Calculated properties

[GGA-PBEsol] ScPb2TaO6 in P4/mmm: volume = 13 Å3/atom